{"compound": "Sn2CuAu(11-20)", "space_group": "P-6m2", "system": "d_slab = 4.2 Å", "method": "DFT-PBEsol", "surface energy σ [J/m²]": 0.81}
{"compound": "CuPt-type In0.5Al0.5P", "system": "Si_Al center, substitution level 1/7", "method": "DFT-PBE", "remark": "doubtful", "total spin magnetic moment of the cell [Bohr magnetons]": 0.254, "maximum local spin moment [Bohr magnetons]": 0.018}
{"compound": "Hf2ZnMgO6", "space_group": "R3", "system": "v_Mg^0 center, 40-atom supercell", "method": "HSE06@PBE", "computed largest energy gap near the Fermi level [eV]": 4.850, "computed energy gap between occupied and unoccupied states [eV]": 0.536, "total spin magnetic moment of the cell [Bohr magnetons]": 2, "maximum local spin moment [Bohr magnetons]": 0.201}
{"compound": "Al4BSb5", "space_group": "Imm2", "method": "DFT-PBEsol", "ΔE_f [eV per atom]": 0.06}